Computed values

We ran HISS on an interstitial platinum atom in low quartz (SiO2) (spin state with total moment 1 μB for defect charge +1 and 0 μB for defect charge 0) (remark: such values missed their lab check) and found that its reorganization energy in charge state +1, from the optimized geometry of charge state 0 is 1.94 eV, its Huang–Rhys factor S for relaxation in charge state +1 from the geometry of charge state 0 is 97, its effective vibrational energy ħΩ of the charge +1 state along the +1/0 configuration coordinate is 17 meV, its reorganization energy in charge state 0, from the optimized geometry of charge state +1 is 1.54 eV, its Huang–Rhys factor S for relaxation in charge state 0 from the geometry of charge state +1 is 72 and its effective vibrational energy ħΩ of the charge 0 state along the +1/0 configuration coordinate is 17 meV.
We ran LAK on r²SCAN geometries on an In atom (neighbours O at 2.09, 2.12, 2.20 and 2.27 Å; H at 1.82 Å; nearest metal Zn at 3.02 Å; 1.82 Å from the defect) at interstitial H (charge -1; as H on metal; nearest metals In at 1.8 Å, In at 2.0 Å, Ga at 2.7 Å, Zn at 2.7 Å and Zn at 3.0 Å) in amorphous InGaZnO4 (remark: such values missed their lab check, which had only other elements; a learned potential made the glass; usually not the lowest form at this charge; includes a lasting rearrangement of the glass) and found that its ¹¹⁵In quadrupolar coupling constant C_Q is 242 MHz and its quadrupole asymmetry parameter η is 0.41.
When the reaction Si-CH3 + H2O → Si-OH + CH4 of one molecule with one Si-CH3 bond in organosilicate glass (SiCOH) with one methyl group to each Si (modelled as Si22C22O33H66) (at one 1.83 Å bond picked for a low product, with the attacked Si bonded to 3 O and 1 C, and the leaving C to 3 H and 1 Si at angles of 108°, 111° and 113° to the bond) is calculated with r²SCAN+rVV10 (remark: this method missed its lab check on reaction energies; the glass is a bond-switching model), the energy of reaction (referenced to the free gas and pristine glass, with the byproduct desorbed to the gas phase, negative when favorable) is -1.42 eV.
When an interstitial boron atom in Si-I (spin state with total moment 0 μB for defect charge +1 and 1 μB for defect charge 0) is calculated with DD-r²SCAN (remark: one charge is never the lowest (negative U)), the generalised configuration coordinate offset ΔQ between the +1 and 0 charge states is 4.77 amu^½ Å and the max. atomic displacement, +1/0 is 0.58 Å.
When P on O's site in MgO [Fm-3m] (net spin 1 μB at charge +4 and 0 μB at charge +3) is calculated with HSE06 (remark: it has rearranged away from the named sites; one charge is never the lowest (negative U); an unsure charge correction; such energies were too low in their lab check), the vertical optical emission energy, conduction band to defect, charge +4 before capture is 4.00 eV, the E_abs for electron photoemission to the conduction band from q = +3 (vertical) is 6.52 eV and the vertical photoionization energy for hole emission from charge state +4 is 2.54 eV.
When the reaction O-H* + Hf(NMe2)4 → O-Hf(NMe2)3* + HNMe2 (Hf(NMe2)4 = tetrakis(dimethylamido)hafnium) on hydroxylated wurtzite ZnO(0001) (5.6 bridging OH/nm²) (1.08 nm² surface unit cell, gas-phase pressure of 10 Pa) is calculated with transition-state theory on HSE06-D3(BJ)//r²SCAN+rVV10 (remark: not checked against measurements; the polar slab has an unscreened field), the activation energy from the local Arrhenius slope for gaseous product desorption at 250 °C is 0.73 eV and the log10 of the desorption rate constant of the gaseous product in s⁻¹ at 250 °C is 11.3.
We ran r²SCAN on an O atom (bonded to 1 In, 1 Ga and 1 Zn; to 2 Ga and 1 Zn without the defect; 1.77 Å from the defect) at an O vacancy (charge +2; the missing O was bonded to 2 In and 2 Ga; nearest metals In at 2.2 Å, In at 2.5 Å, Ga at 2.5 Å, Ga at 2.6 Å and In at 3.0 Å) in amorphous phase of In-Ga-Zn-O with 2:1:1 cation stoichiometry (remark: such values missed their lab check; a learned potential made the glass; includes a lasting rearrangement of the glass) and found that its C_Q (e²qQ/h) of ¹⁷O is -4.64 MHz and its quadrupole asymmetry parameter η is 0.71.
When a free-standing Hf0.5Zr0.5O2 slab (parent phase: monoclinic P21/c, orientation: (-111), cation layers: 5) (hafnium and zirconium occupying alternate planes, 6 H2O added to each face of the 44 Å² cell) is calculated with r²SCAN+rVV10 (remark: not checked against measurements; some molecules are loosely bound and turn easily; sensitive to the arrangement of H), the mean length of the bonds from μ_2-OH to cations on the lower-vacuum-level face is 2.20 Å, the average partial charge (Bader) on OH attached to 2 cations on the face where the vacuum level is lower is -0.70 e, the mean Bader charge of H2O bound to no cations (at the face with the lower vacuum level) is -0.01 e, the mean bond distance of H2O attached to 1 cation on the side with the lower vacuum level is 2.26 Å and the atoms-in-molecules (AIM) charge averaged over H2O species bonded to 1 cation on the face with the lower-lying vacuum level is 0.01 e.
When the Si(CH3)3(OSiF3) + HF reaction yielding Si(OH)(CH3)3 + SiF4 in water (1 M in pure H2O, no dissociation, no explicit solvent waters) is calculated with ωB97M-V/C-PCM//B3LYP-D4 (remark: checked against only a few measurements), the free-energy change ΔG from reactants to products at 25 °C is 2.8 kJ mol⁻¹.
We ran LAK ΔSCF on r²SCAN geometries on an In atom (with a share of the trapped electrons; neighbours O at 2.06, 2.09 and 2.24 Å; nearest metal Ga at 2.66 Å; 3.84 Å from the defect) at an O vacancy holding one H (charge -1; as H on metal; the missing O was bonded to 2 In and 1 Ga; nearest metals Ga at 1.7 Å, In at 2.1 Å, Zn at 2.7 Å, In at 3.4 Å and Zn at 3.5 Å) in amorphous In-Ga-Zn oxide (In:Ga:Zn = 4:2:3) (remark: not checked against measurements; a learned potential made the glass; it may ionize in a larger cell; metals trap two of the electrons, and in HSE06 such forms are almost never as stable as charge +1; includes a lasting rearrangement of the glass; without the cell's charged background, about 0.2 eV higher per unit of positive charge) and found that its ΔBE(In 3d) relative to the In mean in the defect-free film is -0.61 eV.
We ran rev-vdW-DF2 on Ag in place of one Co atom in the top plane of the ferromagnetic Co(0001) surface and found that its perpendicular height of silver measured from the outermost atoms of the clean surface is 0.58 Å, its Ag offset from the lattice site is 0.58 Å, its closest silver–cobalt contact distance is 2.59 Å, its net charge on silver (Bader partitioning) is -0.23 e, its change in the slab's magnetic moment is -1.9 μB and its Δr_max (host atoms) is 0.05 Å.
We ran ωB97M-V//ωB97X-D3(BJ) on the gas-phase dissociative electron attachment e⁻ + AlMeCl → AlCl + CH3⁻ (remark: not checked against measurements) and found that its thermochemical onset at 0 K is 1.27 eV.
We ran HSE06 on r²SCAN geometries on an In atom (neighbours O at 2.12, 2.16, 2.16 and 2.22 Å; H at 1.79 Å; nearest metal In at 3.23 Å; 1.79 Å from the defect) at an O vacancy holding one H (charge -1; as H on metal; the missing O was bonded to 2 In, 1 Ga and 1 Zn; nearest metals Ga at 2.1 Å, In at 2.1 Å, Zn at 2.4 Å, In at 2.5 Å and In at 3.6 Å) in amorphous In-Ga-Zn oxide (In:Ga:Zn = 3:2:1) (remark: such values missed their lab check, which had only other elements; a learned potential made the glass; metals trap two of the electrons, and in HSE06 such forms are almost never as stable as charge +1; includes a lasting rearrangement of the glass) and found that its ¹¹⁵In quadrupolar coupling constant C_Q is 394 MHz and its quadrupole asymmetry parameter η is 0.52.
When e + AlH(C2H3) → AlH + C2H3⁻ (dissociative attachment, gas phase) is calculated with PBE0-D3(BJ)//ωB97X-D3(BJ) (remark: not checked against measurements), the thermochemical onset at 0 K is 1.89 eV.
When an interstitial H atom beneath the Mo(110) surface (H adlayer at 10.7 at./nm² (6 at./cell), most weakly held atom buried at its energetically preferred site no more than 2.15 Å down, rest of the layer still on the surface) is calculated with rev-vdW-DF2, the H vib. freq. (fixed host, min. of 3 modes) is 1042 cm^-1, the H local vibrational mode (LVM) frequency, middle of three, host frozen is 1412 cm^-1 and the H local vibrational mode (LVM) frequency, highest of three, host frozen is 1443 cm^-1.
When the surface reaction Al(CH3CH(CH3)O)I(ads) → Al(CH3CH(CH3)O)(ads) + I(ads) on Al3Ti(110) with Al termination is calculated with r²SCAN+rVV10//rev-vdW-DF2 (remark: the same calculation in rev-vdW-DF2 missed its lab check; the top lies below the separated reactants or products), the transition-state energy relative to the adsorbed reactant is 0.75 eV.
When W substituting for Si at the (112)[1-10] symmetric tilt grain boundary in C11b WSi2 (one antisite atom per 0.82 nm²) is calculated with RPBE (remark: not checked against measurements; the antisite atom relaxes over 1 Å off that site), the energy of the solute at its most stable segregation site minus that on a substitutional site in bulk WSi2 is -2.53 eV.
When gaseous RuOBr3⁻ (anion of: tribromooxoruthenium) is calculated with ωB97M-V//ωB97X-D3(BJ), the spin degeneracy of the electronic ground state is 1.
When a polar orthorhombic HfO2(111) thin film (space group Pca2_1) with iridium (111) top and bottom electrodes shorted together (6 cation layers thick, fcc Ir strained to match the film, abrupt interfaces, single domain, polarization referenced to cubic fluorite) is calculated with RPBE on r²SCAN+rVV10 geometries (remark: not checked against measurements), the E_z in the film (+z along the out-of-plane polarization) is 0.9 MV/cm.
When Hf(NEtMe)4 adsorbed on bare monoclinic HfO2(-111) (molecular adsorption, coverage 0.76 nm⁻²) is calculated with r²SCAN+rVV10 (remark: not checked against measurements), the electronic adsorption energy ΔE_ads, exothermic negative is -3.79 eV.
We ran PBEsol on HfO2:Ca (Pca2₁, 3.12% cation-site substitution, 1.56% of O sites vacant for charge balance) (film orientation (001), biaxial strain +1%, alloy model: one Hf31CaO63 SQS, domain state: single, tensor axes: 1 = long axis, 3 = P direction from the fluorite reference) (remark: not checked against measurements) and found that its piezoelectric modulus d33,f of a laterally clamped film along the surface normal is -4.19 pm/V.
When an O atom (bonded to 3 In and 1 Zn at 2.11 to 2.24 Å) in amorphous In-Ga-Zn oxide (In:Ga:Zn = 3:1:1) (defect-free, quenched sample 4) is calculated with r²SCAN (remark: such values missed their lab check; a learned potential made the glass), the C_Q (e²qQ/h) of ¹⁷O is -2.96 MHz and the quadrupole asymmetry parameter η is 0.54.
We ran scalar-relativistic r²SCAN on an isolated pair of neutral Mo and Hg atoms (lowest electronic state found, the interaction energy over the bare nuclei's repulsion) (remark: not checked against measurements) and found that its screening function φ(0.9 Å) is 0.00819, its screening function φ(1 Å) is 0.00566, its screening function φ(1.1 Å) is 0.00398, its screening function φ(1.2 Å) is 0.00284, its screening function φ(1.3 Å) is 0.00205 and its screening function φ(1.4 Å) is 0.00150.
We ran r²SCAN on an O atom (bonded to 1 In and 2 Ga; 3.21 Å from the defect) at an O vacancy (charge +2; the missing O was bonded to 1 In and 2 Ga; nearest metals Ga at 2.0 Å, In at 2.4 Å, Ga at 2.5 Å, Ga at 3.4 Å and Ga at 3.7 Å) in amorphous In-Ga-O with In:Ga = 1:5 (remark: not checked against measurements; a learned potential made the glass; the structure isn't a minimum in HSE06; includes a lasting rearrangement of the glass; without the cell's charged background, about 0.2 eV higher per unit of positive charge; with the core hole its sign may differ) and found that its O 1s XPS binding energy shift (initial-state approximation) referenced to the mean of all O sites in the defect-free film is 0.79 eV and its initial-state O 1s core-level binding energy shift relative to the same atom in the defect-free structure is 0.43 eV.